DFT results

Crystal & Space group & Theory & Result \\
\hline
orthorhombic lithium cerium oxide (Li$_{2}$CeO$_{3}$) & Cmmm & HSE06 & calculated direct gap E$_{g}$^dir 4.45 eV; calculated E$_{g}$ (with SOC) 4.17 eV; calculated minimum vertical band gap in the presence of SOC 4.30 eV \\
monoclinic PtBa$_{8}$Si$_{2}$O$_{14}$ & C2/m & r2SCAN & calculated direct gap E$_{g}$^dir 2.71 eV; calculated E$_{g}$ (with SOC) 2.58 eV \\
CdFeI4 & I-4 & HSE06 & calculated direct gap E$_{g}$^dir 3.21 eV; calculated E$_{g}$ (with SOC) 2.91 eV \\
monoclinic cesium silver hafnium fluoride (CsAg$_{2}$HfF$_{8}$) & C2/m & HSE06 & calculated direct gap E$_{g}$^dir 1.03 eV; calculated E$_{g}$ (with SOC) 1.02 eV \\
KZnPuCl6 & P-31c & HSE06 & calculated direct gap E$_{g}$^dir 3.66 eV \\
RbCaIBr2 & P4mm & HSE06 & calculated direct gap E$_{g}$^dir 5.28 eV; calculated E$_{g}$ (with SOC) 4.85 eV; calculated minimum vertical band gap in the presence of SOC 5.01 eV \\
orthorhombic MgCaBaAsP & Cmc2$_{1}$ & HSE06 & calculated direct gap E$_{g}$^dir 1.50 eV; calculated E$_{g}$ (with SOC) 1.29 eV \\
rhombohedral rubidium neptunium tantalum oxide (Rb$_{2}$NpTa$_{3}$O$_{12}$) & R-3m & HSE06 & calculated direct gap E$_{g}$^dir 2.52 eV; calculated E$_{g}$ (with SOC) 2.24 eV; calculated minimum vertical band gap in the presence of SOC 2.26 eV \\